DFT results

We ran r²SCAN on Ti$_{4}$MoCo in P3m1 and found that its shear modulus is 40 GPa and its Young's modulus is 109 GPa. We ran r²SCAN on MnFe$_{5}$Co$_{6}$ in Immm and found that its shear modulus is 124 GPa and its Young's modulus is 308 GPa. When BaSr$_{4}$O$_{5}$ in C2/m is calculated with r2SCAN+rVV10, the shear modulus is 54 GPa and the Young's modulus is 136 GPa. When NaAg$_{4}$F$_{5}$ in I4/m is calculated with r2SCAN+rVV10, the shear modulus is 16 GPa and the Young's modulus is 45 GPa.